Computed values

| compound | space group | case | functional | surface energy per unit area [J m-2] |
|---|---|---|---|---|
| CaGa₂Sb₂O₇ (101̄1) | R32, no. 155 | - | r2SCAN meta-GGA | 0.8 |
| ScFe₆Ga₆ (011) | Immm, no. 71 | - | r2SCAN meta-GGA | 1.9 |
| Cu₂CdIn₂Se₅ (100) | Cm, no. 8 | - | r2SCAN meta-GGA | 0.5 |
| beta-Mo₂N (001) | - | - | r2SCAN meta-GGA | 2.0 |
| LaYN₂ (110) | P4/mmm, no. 123 | - | r2SCAN meta-GGA | 0.7 |
| Co2FeSi | Fm-3m | (210) surface | r2SCAN meta-GGA | 2.7 |
| Nb₂V (102) | I4/mmm, no. 139 | - | r2SCAN meta-GGA | 2.4 |
| zircon-type ScPO4 | I41/amd | (100) surface | r2SCAN meta-GGA | 0.8 |